Calculated properties

HSE03 run on SrSeO4 (space group I41/a), (001) surface, 9.1 Å film finished: EA = 2.78 eV
PBEsol run on BaAgBi (space group No. 194), (11-20) facet, film 4.9 angstroms in thickness finished: EA = 2.89 eV